We ran rVV10 on Sn$_3$ZrSe$_8$ in P$\bar{3}$m1, #164 (under biaxial strain of -0.75% in the (0001) plane) and found that its atomic volume is 27 Å^3/atom.
We ran EAM (force field) on TiCoCuAl in Pmm2 (remark: doubtful: it relaxed to a cell whose proportions differ from the given one's by over 8%) and found that its atomic volume is 14 Å^3/atom.
When NiW in P4/mmm, #123 (under biaxial strain of -3.6% in the (001) plane) is calculated with DFT-PBEsol, the atomic volume is 13 Å^3/atom.
We ran DFT-PBEsol on Na2PdI6 in Fm-3m and found that its atomic volume is 35 Å^3/atom.
We ran DFT-PBEsol on NbHfCN in P$\bar{6}$m2, #187 and found that its atomic volume is 13 Å^3/atom.
When GaCaLi in P$\bar{6}$m2, #187 (under biaxial strain of -1.6% in the (0001) plane) is calculated with DFT-PBEsol, the atomic volume is 22 Å^3/atom.
We ran DFT-PBE on TiAl$_4$C$_4$ in P$\bar{3}$m1, #164 (+3% uniaxial strain parallel to [1$\bar{1}$00]) and found that its atomic volume is 11 Å^3/atom.
We ran DFT-PBEsol on BiAgO$_2$ in P4mm, #99 (P = 6 GPa) and found that its atomic volume is 14 Å^3/atom.